Compound & Space group & System & Functional & Volume [Å³/atom] \\
\hline
Zn$_{3}$HgCd$_{2}$Se$_{6}$ & No. 156 & - & DFT-PBEsol & 25.2 \\
Ga3AlPAs3 & Pmm2 & -3% biaxial strain in the (001) plane & optB86b-vdW & 21.8 \\
ordered HgS$_{0.25}$Se$_{0.25}$Te$_{0.5}$ & No. 121 & -1.2% uniaxial strain along [110] & DFT-PBEsol & 30.5 \\
AlBNP & No. 156 & -1% uniaxial strain along [1-100] & SCAN & 11.3 \\